Computed values

We ran RPBE ΔSCF on r²SCAN+rVV10 geometries on a surface Ir atom (bonded to 9 Ir, and to O of the adsorbate; 1.2 Å below the adsorbate-free surface's top heavy atom) beside reacted HCHO (split into CHO (on Ir and O) and H (on Ir)) on Ir(111), with a quarter layer of O in fcc hollows (2×2) (coverage 0.98 per nm²) (remark: other products may be lower) and found that its core-level Ir 4f7/2 binding energy (from the Fermi level, calibrated to one measured line) is 60.61 eV and its core-level Ir 4f7/2 binding-energy shift (relative to the substrate's own line) is -0.20 eV.